First-principles data

- B2AsSb (R3m, #160): PBEsol polycrystalline transverse sound velocity 4.194 km/s, θ_D from elastic constants 548.1 K